DFT results

Bi2OF4 [C2/c] by r²SCAN+rVV10 → ΔE_f -2.40 eV/atom
orthorhombic In5As3P2 [Imm2, orthorhombic] by r2SCAN meta-GGA → ΔE_f -0.38 eV/atom
orthorhombic MgSiN2 [Pna21, orthorhombic] by r2SCAN meta-GGA → ΔE_f -1.37 eV/atom
Ag2ZnSiSe4 [I-4] by r2SCAN meta-GGA → ΔE_f -0.47 eV/atom